{"formula": "Mo1 Se4 Ti4", "sg": "I4/m", "xc": "r2SCAN meta-GGA", "Ti 3d projected DOS at the Fermi level (states/eV per Ti atom)": 0.83, "Mo 4d projected DOS at the Fermi level (states/eV per Mo atom)": 0.20, "Se 4p projected DOS at the Fermi level (states/eV per Se atom)": 0.063}
{"formula": "Al4 Mg4 Y5", "sg": "I4/m", "xc": "r2SCAN meta-GGA", "Y 4d projected DOS at the Fermi level (states/eV per Y atom)": 0.96, "Al 3p projected DOS at the Fermi level (states/eV per Al atom)": 0.44}